DFT results

orthorhombic CaZrO$_{3}$, Nb on the Zr site | HSE06 | luminescence band width at 300 K for capture of a hole by the defect with charge 0 0.72 eV